Simulation summary

Crystal, Space group, System, Method, Lattice constant a [Å], Lattice constant c [Å], Mean distance from the doped site to its 13 nearest neighbours [Å], Change in volume per atom [%]
Co4GeSi3, R3, "In substituting for Ge, 1 in 4", PBE, 6.347, 7.908, 2.665, 2.115